DFT results

[r2SCAN+SOC] Y₃ScCu₄ (P4/mmm): formation energy per atom = -0.2 eV per atom
[WC] BaMoSe₄ (I4₁/a) (remark: doubtful: it includes the strain energy of another functional's geometry): formation energy per atom = -0.8 eV per atom
[OFR2] ZrHf2O6 (Cm): formation energy per atom = -3.5 eV per atom
[WC] TiNb₂Si₂ (P4/mbm) (remark: doubtful: it includes the strain energy of another functional's geometry): formation energy per atom = -0.8 eV per atom
[HSE] BeHf (Cmcm) (remark: doubtful: it includes the strain energy of another functional's geometry): formation energy per atom = -0.1 eV per atom
[GGA-PBEsol] Ti₃Mn (Immm): formation energy per atom = -0.2 eV per atom
[LAK] ScTa₅ (P6̄2m): formation energy per atom = 0.3 eV per atom
[r2SCAN+D3(BJ)] Au₄Se₄Br₃Cl (P1): formation energy per atom = -0.2 eV per atom
[r²SCAN] CsAu (Cmcm): formation energy per atom = -0.4 eV per atom
[DFT-LDA] HfVP (P-62m) (remark: doubtful: it includes the strain energy of another functional's geometry): formation energy per atom = -1.1 eV per atom
[HSE] V₃Sn (P4/mmm): formation energy per atom = -0.1 eV per atom; vs lab value: V3Sn (cubic, Pm-3n): formation enthalpy -66.9 kJ/mol (298 K)
[optPBE-vdW] MgCdZnO3 (Imm2): formation energy per atom = -1.9 eV per atom
[rev-vdW-DF2] Fe₄RuIrAl₆ (I4/mmm) (remark: doubtful: it includes the strain energy of another functional's geometry): formation energy per atom = -0.5 eV per atom
[r2SCAN+SOC] Cd₄HgS₄Se (R3m) (remark: doubtful: it includes the strain energy of another functional's geometry): formation energy per atom = -0.7 eV per atom
[GGA-PBEsol] Y3ZnCd2In6 (C2/m): formation energy per atom = -0.4 eV per atom
[r2SCAN+rVV10] TaNbW₃ (I4mm): formation energy per atom = -0.1 eV per atom